{"compound": "AgMgInSe3", "space_group": "Cm", "system": "(111) surface", "method": "r²SCAN+rVV10", "surface energy per unit area [J/m2]": 0.57}